Calculations on Ac2CuAlO6 in No. 123 with HSE06 hybrid DFT yield a computed energy band gap of 1.94 eV.
Calculations on Sc3Ru2Si4 in No. 12 with r2SCAN meta-GGA yield a reflectivity at 450 nm of 47 %, a reflectivity at 550 nm of 48 %, a reflectivity at 633 nm of 48 % and a reflectivity at 650 nm of 48 %.
Calculations on La2Rh4GeSb3 in No. 115 with r2SCAN meta-GGA yield an electronic density of states at the Fermi level N(E_F) of 0.50 per eV per atom.
With r2SCAN+rVV10 shifted to the HSE06 gap, we obtain for Rb2CuP in No. 63 a computed absorption edge offset above E_g of 0.51 eV, an energy at which direct absorption first reaches 10 per micrometre of 2.70 eV, a direct absorption coefficient at 589 nm of 0.61 per μm and an ideal solar cell efficiency for a 0.5 μm thick absorber with direct absorption only of 16.8 %.
Calculations on LaPdAgGe2 in I-4m2 with r2SCAN meta-GGA yield a La 5d PDOS per atom integrated over occupied states of 2.1, an E_F-referenced center of mass of the occupied La 5d partial DOS of -2.39 eV, a La 4f PDOS per atom integrated over occupied states of 0.2, an E_F-referenced center of mass of the occupied La 4f partial DOS of -1.86 eV, a Pd 4d PDOS per atom integrated over occupied states of 9.3 and an E_F-referenced center of mass of the occupied Pd 4d partial DOS of -3.08 eV.
With r2SCAN meta-GGA, we obtain for Sr3Ag2Sn4 in No. 12 a Sr 4d projected DOS at the Fermi level (states/eV per Sr atom) of 0.55, an Ag 4d projected DOS at the Fermi level (states/eV per Ag atom) of 0.071, a Sn 5s projected DOS at the Fermi level (states/eV per Sn atom) of 0.022 and a Sn 5p projected DOS at the Fermi level (states/eV per Sn atom) of 0.67.
With r2SCAN+U, we obtain for RbCr2HfO8 in C2/m a Cr 3d projected DOS at the Fermi level (states/eV per Cr atom) of 0.74, a Hf 5d projected DOS at the Fermi level (states/eV per Hf atom) of 0.16 and an O 2p projected DOS at the Fermi level (states/eV per O atom) of 0.14.
With r2SCAN meta-GGA, we obtain for Y4NiCu3 in Pm an enthalpy of formation of -0.28 eV atom⁻¹.
Calculations on TaNbZn in No. 65 with r2SCAN meta-GGA yield an electronic density of states at the Fermi level N(E_F) of 0.53 per eV per atom.
Calculations on BiHgN in No. 12 with r2SCAN+rVV10 yield a magnitude of the N quadrupole coupling constant of 5.55 MHz and a N NQR frequency ν_NQR (highest line) of 4.21 MHz.
With r2SCAN meta-GGA, we obtain for Ti4VBi2 in I4/mcm a ρ × λ (worst axis) of 56.6 ×10⁻¹⁶ Ω m².
With HSE06 hybrid DFT, we obtain for CH5NaO6P2 in P21/c a computed energy band gap of 7.79 eV.